1. CoFe2 [Fmmm]: PBEsol net magnetization 2.3 μ_B/atom
2. rhombohedral PbFe2TiO6 [R3]: HSE03 net magnetization 0.0 μ_B/atom
3. β-FeB [Pnma], (001) in-plane biaxial strain of +1.2%: PBE net magnetization 0.6 μ_B/atom; vs experiment: unstrained FeB (Pnma): saturation moment per atom 0.56 μB (extrapolated to 0 K)
4. PrPtGa3 [I-4m2]: PBEsol net magnetization 0.4 μ_B/atom